Calculated properties

Cu diffusion along the Σ11 (113)[1-10] symmetric tilt grain boundary in fcc Ir | RPBE (remark: the same calculation in r2SCAN missed its lab check) | segregation energy from its most stable site in bulk Ir (negative if bound) -0.21 eV